Relaxed structures from a DFT study of Si2Cl6 adsorbed on bare Pd(111)

They can include metastable forms and reference structures, such as a clean host or a free molecule. Learned potentials proposed many of the starting structures, and made any amorphous part.

A slab (Cl6Pd64Si2), relaxed in r2SCAN+rVV10 with the first 32 atoms held:
72
Lattice="11.0037 0 0 -5.5019 9.5295 0 0 0 28" pbc="T T F"
Pd 0 1.589 5
Pd 2.751 1.589 5
Pd 5.503 1.589 5
Pd 8.254 1.589 5
Pd -1.375 3.971 5
Pd 1.375 3.971 5
Pd 4.127 3.971 5
Pd 6.878 3.971 5
Pd -2.751 6.354 5
Pd 0 6.354 5
Pd 2.751 6.354 5
Pd 5.503 6.354 5
Pd -4.127 8.736 5
Pd -1.375 8.736 5
Pd 1.375 8.736 5
Pd 4.127 8.736 5
Pd 1.375 0.794 7.246
Pd 4.127 0.794 7.246
Pd 6.878 0.794 7.246
Pd 9.629 0.794 7.246
Pd 0 3.177 7.246
Pd 2.751 3.177 7.246
Pd 5.503 3.177 7.246
Pd 8.254 3.177 7.246
Pd -1.375 5.559 7.246
Pd 1.375 5.559 7.246
Pd 4.127 5.559 7.246
Pd 6.878 5.559 7.246
Pd -2.751 7.942 7.246
Pd 0 7.942 7.246
Pd 2.751 7.942 7.246
Pd 5.503 7.942 7.246
Pd 5.509 0.001 9.477
Pd 8.257 0.004 9.483
Pd -1.371 2.381 9.479
Pd 1.381 2.386 9.477
Pd 4.134 2.381 9.478
Pd 6.89 2.386 9.496
Pd -2.746 4.761 9.48
Pd 0.009 4.764 9.488
Pd 2.751 4.759 9.49
Pd 5.511 4.76 9.484
Pd -4.122 7.146 9.475
Pd -1.366 7.143 9.476
Pd 1.376 7.143 9.488
Pd 4.127 7.143 9.473
Pd -5.496 9.527 9.475
Pd -2.746 9.528 9.475
Pd 0.023 1.569 11.722
Pd 2.775 1.574 11.73
Pd 5.513 1.578 11.736
Pd -1.36 3.965 11.745
Pd 4.145 3.963 11.738
Pd -2.741 6.359 11.721
Pd 2.776 6.352 11.739
Pd 5.511 6.357 11.732
Pd -4.108 8.729 11.737
Pd -1.361 8.739 11.728
Pd 1.392 8.73 11.736
Pd 4.148 8.718 11.732
Pd 8.279 1.574 11.762
Pd 1.396 3.957 11.765
Pd 6.892 3.974 11.765
Pd 0.013 6.353 11.76
Cl 8.79 1.534 14.466
Cl 1.176 3.493 14.464
Cl 7.106 4.447 14.462
Cl -0.507 6.405 14.465
Si 8.62 3.379 15.34
Si -0.338 4.56 15.341
Cl 8.082 3.072 17.28
Cl 0.197 4.868 17.282

A slab (Cl6Pd64Si2), relaxed in r2SCAN+rVV10 with the first 32 atoms held:
72
Lattice="11.0037 0 0 -5.5019 9.5295 0 0 0 28" pbc="T T F"
Pd 0 1.589 5
Pd 2.751 1.589 5
Pd 5.503 1.589 5
Pd 8.254 1.589 5
Pd -1.375 3.971 5
Pd 1.375 3.971 5
Pd 4.127 3.971 5
Pd 6.878 3.971 5
Pd -2.751 6.354 5
Pd 0 6.354 5
Pd 2.751 6.354 5
Pd 5.503 6.354 5
Pd -4.127 8.736 5
Pd -1.375 8.736 5
Pd 1.375 8.736 5
Pd 4.127 8.736 5
Pd 1.375 0.794 7.246
Pd 4.127 0.794 7.246
Pd 6.878 0.794 7.246
Pd 9.629 0.794 7.246
Pd 0 3.177 7.246
Pd 2.751 3.177 7.246
Pd 5.503 3.177 7.246
Pd 8.254 3.177 7.246
Pd -1.375 5.559 7.246
Pd 1.375 5.559 7.246
Pd 4.127 5.559 7.246
Pd 6.878 5.559 7.246
Pd -2.751 7.942 7.246
Pd 0 7.942 7.246
Pd 2.751 7.942 7.246
Pd 5.503 7.942 7.246
Pd 0.004 0.001 9.478
Pd 5.508 0.001 9.495
Pd -1.372 2.382 9.475
Pd 1.379 2.382 9.476
Pd 4.135 2.378 9.484
Pd 6.875 2.376 9.487
Pd -2.748 4.761 9.477
Pd 0.004 4.771 9.486
Pd 2.754 4.763 9.477
Pd 5.506 4.764 9.479
Pd -4.122 7.146 9.475
Pd -1.367 7.145 9.483
Pd 1.373 7.147 9.49
Pd 4.128 7.145 9.476
Pd -2.745 9.527 9.475
Pd 2.754 9.526 9.475
Pd 0.015 1.582 11.74
Pd 2.753 1.585 11.73
Pd 8.279 1.587 11.728
Pd -1.365 3.955 11.734
Pd 1.393 3.957 11.736
Pd 4.136 3.973 11.734
Pd 6.893 3.972 11.735
Pd -2.749 6.342 11.727
Pd 2.776 6.342 11.734
Pd 5.515 6.346 11.737
Pd -4.118 8.729 11.731
Pd -1.37 8.73 11.741
Pd 4.15 8.728 11.729
Pd 5.512 1.59 11.771
Pd 0.013 6.342 11.77
Pd 1.402 8.73 11.752
Cl 5.252 1.678 14.471
Cl -0.019 6.163 14.472
Cl -2.662 8.23 14.641
Cl 2.365 9.113 14.581
Si 6.088 0.081 15.451
Si -0.862 7.75 15.465
Cl 6.437 0.66 17.369
Cl -1.159 7.168 17.392

A slab (Cl6Pd64Si2), relaxed in r2SCAN+rVV10 with the first 32 atoms held:
72
Lattice="11.0037 0 0 -5.5019 9.5295 0 0 0 28" pbc="T T F"
Pd 0 1.589 5
Pd 2.751 1.589 5
Pd 5.503 1.589 5
Pd 8.254 1.589 5
Pd -1.375 3.971 5
Pd 1.375 3.971 5
Pd 4.127 3.971 5
Pd 6.878 3.971 5
Pd -2.751 6.354 5
Pd 0 6.354 5
Pd 2.751 6.354 5
Pd 5.503 6.354 5
Pd -4.127 8.736 5
Pd -1.375 8.736 5
Pd 1.375 8.736 5
Pd 4.127 8.736 5
Pd 1.375 0.794 7.246
Pd 4.127 0.794 7.246
Pd 6.878 0.794 7.246
Pd 9.629 0.794 7.246
Pd 0 3.177 7.246
Pd 2.751 3.177 7.246
Pd 5.503 3.177 7.246
Pd 8.254 3.177 7.246
Pd -1.375 5.559 7.246
Pd 1.375 5.559 7.246
Pd 4.127 5.559 7.246
Pd 6.878 5.559 7.246
Pd -2.751 7.942 7.246
Pd 0 7.942 7.246
Pd 2.751 7.942 7.246
Pd 5.503 7.942 7.246
Pd 0 0.022 9.495
Pd 5.51 0.005 9.473
Pd -1.372 2.388 9.474
Pd 1.388 2.394 9.504
Pd 4.132 2.368 9.486
Pd 6.876 2.374 9.482
Pd -2.731 4.744 9.499
Pd 2.737 4.745 9.516
Pd 0.016 4.775 9.535
Pd 5.506 4.781 9.501
Pd -1.369 7.134 9.472
Pd 1.37 7.144 9.482
Pd 4.134 7.142 9.477
Pd 6.876 7.141 9.475
Pd -2.772 9.521 9.482
Pd 2.777 9.512 9.495
Pd -0.007 1.53 11.725
Pd 8.226 1.586 11.735
Pd 4.207 3.887 11.745
Pd 6.874 3.934 11.747
Pd -2.763 6.347 11.715
Pd 2.735 6.422 11.728
Pd -4.066 8.744 11.731
Pd -1.377 8.739 11.711
Pd 4.07 8.749 11.75
Pd 2.781 1.568 11.754
Pd 5.519 1.562 11.825
Pd -1.455 4.001 11.752
Pd 5.503 6.276 11.782
Pd -0.026 6.389 11.816
Pd 1.361 8.759 11.755
Pd 1.387 3.976 11.907
Si 2.957 4.859 13.294
Cl 5.543 7.984 13.549
Cl -0.234 3.034 13.603
Si -0.062 9.372 13.594
Cl -0.167 7.313 14.314
Cl 3.788 0.682 14.608
Cl 7.055 0.567 14.718
Cl 2.968 4.893 15.311

A slab (Cl6Pd64Si2), relaxed in rev-vdW-DF2 with the first 32 atoms held:
72
Lattice="11.0752 0 0 -5.5376 9.5914 0 0 0 28.182" pbc="T T F"
Pd 0 1.599 5.033
Pd 2.769 1.599 5.033
Pd 5.539 1.599 5.033
Pd 8.308 1.599 5.033
Pd -1.384 3.997 5.033
Pd 1.384 3.997 5.033
Pd 4.154 3.997 5.033
Pd 6.923 3.997 5.033
Pd -2.769 6.395 5.033
Pd 0 6.395 5.033
Pd 2.769 6.395 5.033
Pd 5.539 6.395 5.033
Pd -4.154 8.793 5.033
Pd -1.384 8.793 5.033
Pd 1.384 8.793 5.033
Pd 4.154 8.793 5.033
Pd 1.384 0.799 7.293
Pd 4.154 0.799 7.293
Pd 6.923 0.799 7.293
Pd 9.692 0.799 7.293
Pd 0 3.198 7.293
Pd 2.769 3.198 7.293
Pd 5.539 3.198 7.293
Pd 8.308 3.198 7.293
Pd -1.384 5.595 7.293
Pd 1.384 5.595 7.293
Pd 4.154 5.595 7.293
Pd 6.923 5.595 7.293
Pd -2.769 7.994 7.293
Pd 0 7.994 7.293
Pd 2.769 7.994 7.293
Pd 5.539 7.994 7.293
Pd 0 0 9.536
Pd 2.768 0.001 9.536
Pd 5.539 0.004 9.539
Pd 8.306 0.006 9.543
Pd -1.385 2.398 9.536
Pd 1.385 2.404 9.538
Pd 4.156 2.4 9.539
Pd 0.004 4.799 9.544
Pd 2.765 4.794 9.548
Pd 5.541 4.794 9.544
Pd 8.305 4.796 9.537
Pd -4.155 7.196 9.536
Pd -1.381 7.193 9.537
Pd 1.38 7.194 9.547
Pd 4.149 7.193 9.535
Pd 6.928 2.403 9.553
Pd 0.011 1.588 11.794
Pd 2.781 1.591 11.803
Pd 5.541 1.595 11.809
Pd 8.32 1.593 11.831
Pd -1.379 3.996 11.803
Pd 1.393 3.989 11.835
Pd 4.162 3.994 11.81
Pd 6.928 4.003 11.834
Pd -2.768 6.403 11.794
Pd 0.003 6.398 11.83
Pd 2.781 6.397 11.812
Pd 5.538 6.401 11.805
Pd -4.145 8.791 11.81
Pd -1.38 8.799 11.802
Pd 1.391 8.793 11.809
Pd 4.163 8.783 11.805
Cl 8.883 1.571 14.645
Cl 1.182 3.52 14.63
Cl 7.196 4.492 14.64
Cl -0.504 6.441 14.635
Si 8.699 3.414 15.549
Si -0.319 4.6 15.543
Cl 8.146 3.099 17.497
Cl 0.245 4.919 17.487

A slab (Cl6Pd64Si2), relaxed in vdW-DF2 with the first 32 atoms held:
72
Lattice="11.5682 0 0 -5.7841 10.0183 0 0 0 29.4364" pbc="T T F"
Pd 0 1.671 5.257
Pd 2.892 1.671 5.257
Pd 5.785 1.671 5.257
Pd 8.677 1.671 5.257
Pd -1.446 4.175 5.257
Pd 1.445 4.175 5.257
Pd 4.339 4.175 5.257
Pd 7.231 4.175 5.257
Pd -2.892 6.68 5.257
Pd 0 6.68 5.257
Pd 2.892 6.68 5.257
Pd 5.785 6.68 5.257
Pd -4.339 9.184 5.257
Pd -1.446 9.184 5.257
Pd 1.445 9.184 5.257
Pd 4.339 9.184 5.257
Pd 1.445 0.835 7.618
Pd 4.339 0.835 7.618
Pd 7.231 0.835 7.618
Pd 10.123 0.835 7.618
Pd 0 3.34 7.618
Pd 2.892 3.34 7.618
Pd 5.785 3.34 7.618
Pd 8.677 3.34 7.618
Pd -1.446 5.844 7.618
Pd 1.445 5.844 7.618
Pd 4.339 5.844 7.618
Pd 7.231 5.844 7.618
Pd -2.892 8.349 7.618
Pd 0 8.349 7.618
Pd 2.892 8.349 7.618
Pd 5.785 8.349 7.618
Pd 2.891 0.001 9.962
Pd 5.785 0.002 9.964
Pd 8.676 0.001 9.966
Pd 1.447 2.508 9.961
Pd 4.339 2.506 9.964
Pd 7.232 2.506 9.968
Pd 10.122 2.502 9.955
Pd 0.005 5.013 9.959
Pd 2.892 5.009 9.967
Pd 5.784 5.009 9.965
Pd 8.673 5.011 9.955
Pd -4.34 7.516 9.961
Pd -1.444 7.514 9.961
Pd 1.445 7.515 9.967
Pd 4.336 7.513 9.961
Pd -5.784 10.017 9.962
Pd 0.011 1.66 12.321
Pd 2.904 1.663 12.332
Pd 5.791 1.665 12.335
Pd 8.687 1.663 12.336
Pd -1.438 4.171 12.302
Pd 1.457 4.168 12.338
Pd 4.348 4.17 12.336
Pd 7.237 4.174 12.336
Pd -2.888 6.681 12.32
Pd 0.007 6.679 12.337
Pd 2.904 6.678 12.336
Pd 5.789 6.679 12.333
Pd -4.329 9.18 12.336
Pd -1.438 9.185 12.331
Pd 1.455 9.181 12.335
Pd 4.348 9.175 12.333
Cl 9.377 1.807 15.599
Cl 1.144 3.735 15.589
Cl 7.68 4.74 15.595
Cl -0.553 6.666 15.579
Si -0.333 4.84 16.545
Si 9.159 3.639 16.553
Cl 8.57 3.301 18.509
Cl 0.264 5.192 18.495

A slab (Cl6Pd64Si2), relaxed in rev-vdW-DF2 with the first 32 atoms held:
72
Lattice="11.0752 0 0 -5.5376 9.5914 0 0 0 28.182" pbc="T T F"
Pd 0 1.599 5.033
Pd 2.769 1.599 5.033
Pd 5.539 1.599 5.033
Pd 8.308 1.599 5.033
Pd -1.384 3.997 5.033
Pd 1.384 3.997 5.033
Pd 4.154 3.997 5.033
Pd 6.923 3.997 5.033
Pd -2.769 6.395 5.033
Pd 0 6.395 5.033
Pd 2.769 6.395 5.033
Pd 5.539 6.395 5.033
Pd -4.154 8.793 5.033
Pd -1.384 8.793 5.033
Pd 1.384 8.793 5.033
Pd 4.154 8.793 5.033
Pd 1.384 0.799 7.293
Pd 4.154 0.799 7.293
Pd 6.923 0.799 7.293
Pd 9.692 0.799 7.293
Pd 0 3.198 7.293
Pd 2.769 3.198 7.293
Pd 5.539 3.198 7.293
Pd 8.308 3.198 7.293
Pd -1.384 5.595 7.293
Pd 1.384 5.595 7.293
Pd 4.154 5.595 7.293
Pd 6.923 5.595 7.293
Pd -2.769 7.994 7.293
Pd 0 7.994 7.293
Pd 2.769 7.994 7.293
Pd 5.539 7.994 7.293
Pd 5.542 0.005 9.533
Pd -1.382 2.404 9.535
Pd 4.158 2.384 9.546
Pd 6.917 2.39 9.543
Pd -1.38 7.182 9.533
Pd 1.378 7.191 9.543
Pd 4.159 7.189 9.537
Pd 6.92 7.188 9.535
Pd -2.79 9.583 9.542
Pd -0.001 0.022 9.555
Pd 1.394 2.41 9.56
Pd -2.752 4.776 9.557
Pd 0.014 4.807 9.595
Pd 2.754 4.777 9.575
Pd 5.54 4.812 9.561
Pd 2.791 9.574 9.552
Pd -0.01 1.546 11.799
Pd 2.794 1.578 11.816
Pd 8.279 1.594 11.8
Pd 4.234 3.912 11.818
Pd -1.462 4.022 11.826
Pd 6.919 3.961 11.819
Pd -2.779 6.386 11.786
Pd 2.753 6.464 11.801
Pd -4.099 8.801 11.807
Pd -1.39 8.797 11.787
Pd 1.371 8.816 11.824
Pd 4.1 8.807 11.822
Pd 5.552 1.571 11.904
Pd 5.538 6.323 11.853
Pd -0.026 6.432 11.889
Pd 1.393 4 11.972
Si 2.972 4.888 13.382
Cl 5.576 8.032 13.637
Cl -0.22 3.058 13.69
Si -0.055 9.421 13.687
Cl -0.161 7.326 14.381
Cl 3.832 0.647 14.74
Cl 7.11 0.524 14.834
Cl 2.986 4.917 15.417

A slab (Cl6Pd64Si2), relaxed in vdW-DF2 with the first 32 atoms held:
72
Lattice="11.5682 0 0 -5.7841 10.0183 0 0 0 29.4364" pbc="T T F"
Pd 0 1.671 5.257
Pd 2.892 1.671 5.257
Pd 5.785 1.671 5.257
Pd 8.677 1.671 5.257
Pd -1.446 4.175 5.257
Pd 1.445 4.175 5.257
Pd 4.339 4.175 5.257
Pd 7.231 4.175 5.257
Pd -2.892 6.68 5.257
Pd 0 6.68 5.257
Pd 2.892 6.68 5.257
Pd 5.785 6.68 5.257
Pd -4.339 9.184 5.257
Pd -1.446 9.184 5.257
Pd 1.445 9.184 5.257
Pd 4.339 9.184 5.257
Pd 1.445 0.835 7.618
Pd 4.339 0.835 7.618
Pd 7.231 0.835 7.618
Pd 10.123 0.835 7.618
Pd 0 3.34 7.618
Pd 2.892 3.34 7.618
Pd 5.785 3.34 7.618
Pd 8.677 3.34 7.618
Pd -1.446 5.844 7.618
Pd 1.445 5.844 7.618
Pd 4.339 5.844 7.618
Pd 7.231 5.844 7.618
Pd -2.892 8.349 7.618
Pd 0 8.349 7.618
Pd 2.892 8.349 7.618
Pd 5.785 8.349 7.618
Pd -1.442 2.503 9.949
Pd 7.228 2.505 9.94
Pd -0.002 0.017 9.987
Pd 1.454 2.51 9.976
Pd 4.338 2.506 9.95
Pd -2.87 4.993 9.982
Pd 0.013 5.006 9.986
Pd 2.871 4.997 10.005
Pd 5.78 5.033 9.987
Pd -1.447 7.517 9.955
Pd 1.436 7.519 9.975
Pd 4.337 7.512 9.959
Pd 7.223 7.514 9.951
Pd -2.896 9.997 9.99
Pd 0.005 10.015 9.973
Pd 2.896 9.986 10.002
Pd -0.013 1.597 12.311
Pd 2.927 1.652 12.309
Pd 5.793 1.681 12.332
Pd 8.628 1.675 12.298
Pd 7.217 4.143 12.338
Pd -1.548 4.209 12.341
Pd -2.91 6.681 12.301
Pd -0.046 6.682 12.317
Pd -4.243 9.205 12.336
Pd 4.419 4.096 12.379
Pd 5.792 6.602 12.353
Pd 2.861 6.768 12.352
Pd -1.414 9.2 12.423
Pd 4.243 9.209 12.351
Pd 1.45 4.173 12.506
Pd 1.385 9.216 12.459
Si 3.053 5.101 13.906
Cl 5.819 8.398 14.216
Cl -0.296 3.166 14.286
Si -0.056 9.239 14.476
Cl -0.343 7.253 15.237
Cl 4.258 0.391 15.488
Cl 1.72 9.871 15.497
Cl 3.092 5.149 15.966
